{"compound": "In3GaAs2Sb2", "space_group": "Cm", "method": "PBEsol", "lowest ω_opt(Γ) (< 0 if imaginary) [cm⁻¹]": 35.29}